Simulation summary

| Formula | Case | Functional | Remark | Eb to the domain wall (positive if attractive) [eV] | Absolute energy difference between the two domains [eV] |
|---|---|---|---|---|---|
| (110) 180° domain wall decorated with an oxygen vacancy in tetragonal PbTiO3 | a and b constrained to SrTiO3 substrate values, total defect charge q = +2, defect at x, y, z = (0.5, 0.5, 0) in the non-polar parent phase cell, one per 91 Å² of wall area | r2SCAN+rVV10 | not checked against measurements; uncorrected for its images' field, which can attract the wall | 0.275 | 0.000 |
| Mg-doped 180° (100) domain wall (Mg on the Hf site) in the polar orthorhombic Pca2_1 phase of HfO2 | reversed-tetragonal wall with registered polar layers, Q = -2, defect located at (0, 0, 0) in the non-polar parent's cell, one defect per 51 Å² of domain wall | r2SCAN+rVV10 | not checked against measurements; uncorrected for its images' field, which can attract the wall | 0.288 | 0.001 |
| Ge on the Ga site at the 180° domain boundary on the (21-30) plane in wurtzite GaN | array of kinks spaced 2.5 cells apart on an IDB*, wall moves as the kinks move, defect of charge +1, wall area 87 Å²/defect | HSE06 on r2SCAN+rVV10 geometries | not checked against measurements; uncorrected for its images' field, which can attract the wall | 0.104 | 0.000 |
| Fe in place of Ti at the 180° domain wall on (110) in tetragonal PbTiO3 | with a and b clamped to SrTiO3, charge -1, defect at (0.5, 0.5, 0.5) of the non-polar parent's cell, one defect per 91 Å² of wall | HSE06 on r2SCAN+rVV10 geometries | not checked against measurements; uncorrected for its images' field, which can attract the wall | 0.034 | 0.001 |